Calculations on Fm-3m HoAs(100) on P31c Ge3N4(10-10) with r²SCAN+rVV10 with HSE06 band edges (remark: this method failed a lab check: a barrier's change between two metals on one substrate; 4f levels left out) yield a Φ<sub>Bn</sub> of 1.92 eV and a Φ<sub>Bp</sub> of 1.90 eV.
With r²SCAN+rVV10, we obtain for ErAs (100) [Fm-3m] on a Li<sub>2</sub>Te (111) [Fm-3m] substrate a shortest nearest-neighbour distance across the interface of 2.55 Å and an interface dipole of 0.72 eV.
Calculations on the ZrNi<sub>3</sub> (10-10) [P6<sub>3</sub>/mmc]/BaZrO<sub>3</sub> (100) [Pm-3m] contact with r²SCAN+rVV10 with HSE06 band edges (remark: this method failed a lab check: a barrier's change between two metals on one substrate) yield a Φ<sub>Bn</sub> of 1.04 eV and a Φ<sub>Bp</sub> of 3.64 eV.
Calculations on R-3m Bi2Se3(0001) on R-3m RbSmSe2(0001) with r²SCAN+rVV10 yield an interfacial work of separation of 0.36 J m⁻², a shortest nearest-neighbour distance across the interface of 3.56 Å and an interface dipole of 3.06 eV.
Calculations on β-Al0.75Ga1.25O3/β-Al0.75In0.25GaO3 on β-Al0.75Ga1.25O3(001) with a dielectric-dependent hybrid + spin-orbit coupling yield a conduction-band offset (second layer minus the first layer) of -0.282 eV, a calculated energy gap of the first layer of 5.937 eV and a calculated energy gap of the second layer of 5.610 eV.
With r2SCAN, we obtain for a-Zr<sub>0.7</sub>La<sub>0.3</sub>O<sub>1.13</sub>N<sub>0.48</sub>/1L MoS<sub>2</sub> (remark: a learned potential made the glass; this method failed its lab check) a gate insulator density ρ<sub>ins</sub> of 5.492 g/cm³ and an ε<sub>inf</sub> (insulator) of 5.115.
Calculations on P-3m1 SrMg2As2(10-11) on I4/mcm SrS2(112) with r²SCAN+rVV10 yield an interfacial work of separation of 0.70 J m⁻², a shortest nearest-neighbour distance across the interface of 2.32 Å and an interface dipole of -0.14 eV.
Calculations on WN (0001) [P-6m2] on a C (0001) [P6<sub>3</sub>/mmc] substrate with r²SCAN+rVV10 yield an interfacial work of separation of 0.62 J m⁻², a shortest nearest-neighbour distance across the interface of 3.09 Å and a contact potential difference of 2.86 eV.
With r²SCAN with HSE06 band edges, we obtain for the ScIn<sub>3</sub>/AlGaN<sub>2</sub> (0001) interface (remark: this method failed its lab check) a Φ<sub>Bn</sub> of 1.79 eV and a Φ<sub>Bp</sub> of 2.39 eV.
With r²SCAN+rVV10, we obtain for GaGeTe (0001) [R-3m] on a MoS<sub>2</sub> (0001) [R3m] substrate an interfacial work of separation of 0.25 J m⁻², a shortest nearest-neighbour distance across the interface of 3.60 Å and an interface dipole of -0.13 eV.
Calculations on F as an interstitial at the interface of TiN(111) on 4H-SiC(0001) (0.76×10¹⁴ per cm²) with r2SCAN (remark: an idealized interface; this method failed its lab check on Si and Ge) yield a change in n-type Schottky barrier height (doped − undoped) of 0.12 eV.
With r2SCAN, we obtain for the ScNiGa<sub>2</sub>/O-terminated diamond (001) interface an interfacial energy of -5.58 J m⁻².
Calculations on Immm Ti3B4(001) on P6222 CrSi2(10-10) with r²SCAN+rVV10 yield a shortest nearest-neighbour distance across the interface of 2.28 Å.
Calculations on the ZrAs/AlGaN<sub>2</sub> (10-10) interface with r2SCAN yield an interfacial energy of 1.19 J m⁻².
With r²SCAN+rVV10, we obtain for Cmcm NaAlF4(010) on R-3c Fe2O3(01-12) an interfacial work of separation of 0.61 J m⁻², a shortest nearest-neighbour distance across the interface of 2.20 Å and an interface dipole of -1.28 eV.
With HSE06 + spin-orbit coupling, we obtain for the Ge/ZnTe<sub>0.3125</sub>Se<sub>0.6875</sub> heterojunction (substrate: Ge(110)) (remark: this method failed a lab check: barrier for electrons) a conduction-band offset (second layer minus the first layer) of 0.235 eV.